DFT results

Calculations on Mg2HgZn2Te5 in I-4m2 with r2SCAN+D4 yield an electron effective mass of 0.13 mₑ.
Calculations on trigonal InAl₅As₃P₃ in P3m1 (at 3 GPa) with r2SCAN50 yield a calculated bandgap energy of 3.28 eV.
With DFT-PBEsol, we obtain for cubic CdHfPd₂ in Fm-3m a bulk modulus B of 162 GPa.
Calculations on tetragonal Ba₄Zr₃O₁₀ in I4/mmm with MACE-MPA-0 (machine-learned potential) yield a Hill shear modulus of 67.45 GPa, a Hill Young's modulus EH of 171.8 GPa, a C11 of 240.4 GPa, a C12 of 67.77 GPa, a C13 of 73.00 GPa and a C33 of 229.2 GPa.
With PET-OMat-S (machine-learned potential), we obtain for tetragonal V₇Zn in I4/mmm a bulk modulus B of 160 GPa.
With DFT-r2SCAN, we obtain for tetragonal CoNi₁₂Ag₃ in P4/mmm a ΔHf of 0.20 eV atom⁻¹.
Calculations on tetragonal Ca₅Cd₄Al in P4/mmm with DFT-HSE06 yield a calculated bandgap energy of 0.00 eV.
Calculations on TaO in I-4m2 (on the lattice of VO) with BEEF-vdW yield a D(E) averaged from about 0.4 eV below to about 0.4 eV above EF of 0.813 states/eV per atom.